{"formula": "Cl substituting for Ni at the Σ9 (221)[1-10] symmetric tilt grain boundary in CsCl-type NiAl", "case": "one solute atom per 0.74 nm²", "xc": "DFT (r2SCAN)", "remark": "not checked against measurements", "ΔE_seg for the lowest-energy segregation site, bulk NiAl substitutional reference (negative = attractive) [eV]": -1.26}